crystal & case & functional & remark & core-level Ga 2p binding-energy shift (relative to its element's mean in the defect-free film) [eV] \\
\hline
gallium zinc oxide (amorphous, 5 Ga per 1 Zn) & Ga atom (with a share of the trapped electrons; neighbours O at 1.89, 1.95, 2.01 and 2.06 Å; nearest metal Ga at 2.48 Å; 1.63 Å from the defect) at an O vacancy with one H 2.9 Å away (charge -1; as H on metal; the missing O was bonded to 3 Ga; the metals nearest to the vacant site are Ga at 1.6 Å, Ga at 1.6 Å, Ga at 2.1 Å, Ga at 3.4 Å and Ga at 3.4 Å) & LAK ΔSCF on r2SCAN geometries & not checked against measurements; a learned potential made the glass; metals trap two of the electrons; without the cell's charged background, about 0.2 eV higher per unit of positive charge & -0.73 \\
amorphous phase of In-Ga-Zn-O with 1:4:1 cation stoichiometry & Ga atom (with a share of the trapped electrons; neighbours O at 1.85, 1.89 and 1.91 Å; nearest metal Ga at 2.60 Å; 1.71 Å from the defect) at an O vacancy (charge 0; the missing O was bonded to 3 Ga; nearest metals Ga at 1.4 Å, Ga at 1.7 Å, Ga at 2.4 Å, Ga at 3.5 Å and In at 3.6 Å) & HSE06 ΔSCF on r2SCAN geometries & not checked against measurements; a learned potential made the glass & -0.58 \\
amorphous Ga-Zn oxide (Ga:Zn = 2:1) & Ga atom (neighbours O at 1.83, 1.87 and 1.91 Å; H at 1.65 Å; nearest metal Zn at 2.89 Å; 1.65 Å from the defect) at an O vacancy holding one H (charge -1; as H on metal; the missing O was bonded to 2 Ga and 1 Zn; nearest metals Ga at 1.4 Å, Zn at 1.8 Å, Ga at 2.2 Å, Ga at 3.1 Å and Ga at 3.2 Å) & r2SCAN ΔSCF & not checked against measurements; a learned potential made the glass; metals trap two of the electrons; without the cell's charged background, about 0.2 eV higher per unit of positive charge & 0.45 \\